Calculated properties

When MgHgZn6S4Te4 (Pm, no. 6) is calculated with GGA-PBEsol, the mixing energy relative to MgZn3S2Te2 and HgZn3S2Te2 in the R3m structure is -2.380 meV/atom.